With r2SCAN+rVV10 on rev-vdW-DF2 geometries, we obtain for an ordered monolayer of the phosphonic acid C11H26NO3P (R-PO(OH)2 → RPO3H* + H*, R = 11-aminoundecyl, H* on a surface anion) on clean α-Al2O3(0001) surface (1-molecule cell, 5.11 molecules/nm²) (remark: not checked against measurements; protons moved, so the layer isn't quite the equation's product; includes a rearrangement of the surface) an average reaction energy per adsorbate (uncoated surface and gas as reference, negative = favourable) of -4.67 eV.
With rev-vdW-DF2, we obtain for an ordered monolayer of the alkyne C6H10 (Si-H* + R-C≡CH → Si-CH=CHR*, R = butyl) on H-terminated Si(110) (one H per surface Si atom) (2-molecule cell, 3.19 molecules/nm²) (remark: not checked against measurements) an average reaction energy per adsorbate (uncoated surface and gas as reference, negative = favourable) of -2.31 eV and a monolayer formation energy per unit area from the uncoated surface and the gas (negative if favourable) of -7.4 eV/nm².